Computed values

We ran r2SCAN+rVV10 on Cs$_2$IrBr$_2$F$_4$ [No. 139] and found that its magnitude of the Br quadrupole coupling constant is 342 MHz, its highest-frequency Br NQR line is 171 MHz, its V$_{zz}$ at the F nucleus is 15.8 ×10²¹ V/m² and its EFG asymmetry parameter η at the F site is 0.54.

We ran r2SCAN on V$_4$InC$_2$S [No. 187] and found that its nearest-neighbour V–C distance is 2.01 Å, its nearest-neighbour V–S distance is 2.40 Å and its nearest-neighbour V–In distance is 2.92 Å.

We ran r2SCAN on ZrNb$_4$ [No. 12] and found that its average Bader volume per Zr atom is 16.6 Å^3 and its average Bader volume per Nb atom is 19.5 Å^3.

When Ru2MnGe [Fm-3m] is calculated with r2SCAN, the Im ε$_{inter}$ at ħω = 3 eV is 21 and the Im ε$_{inter}$ at ħω = 5 eV is 9.2.

We ran r2SCAN on Y$_2$Fe$_9$Al$_8$ [No. 166] and found that its nearest-neighbour Fe–Al distance is 2.51 Å, its shortest Fe–Fe distance is 2.52 Å and its nearest-neighbour Y–Al distance is 3.02 Å.

We ran r2SCAN on NaLuO$_2$ [No. 166] and found that its electron band mass is 0.40 m0.

We ran r2SCAN+rVV10 on AgSn$_2$As$_3$ [No. 9] and found that its silver 4d occupation number per atom is 9.8, its normalized first moment of the occupied Ag 4d projected density of states about E$_F$ is -4.62 eV, its tin 5s occupation number per atom is 1.3, its normalized first moment of the occupied Sn 5s projected density of states about E$_F$ is -8.39 eV, its tin 5p occupation number per atom is 2.2 and its arsenic 4s occupation number per atom is 1.7.

We ran r2SCAN on RhPtSn$_2$ [No. 26] and found that its Im ε$_{inter}$ at ħω = 0.5 eV is 19, its Im ε$_{inter}$ at ħω = 0.75 eV is 28, its Im ε$_{inter}$ at ħω = 1 eV is 37, its Im ε$_{inter}$ at ħω = 1.25 eV is 41, its Im ε$_{inter}$ at ħω = 1.5 eV is 23 and its Im ε$_{inter}$ at ħω = 2 eV is 18.